Simulation summary

compound & space group & functional & calculated minimum direct band gap [eV] \\
\hline
ordered In$_{0.8}$Al$_{0.2}$As & I-4m2, no. 119 & GW (G₀W₀@r2SCAN) & 0.795 \\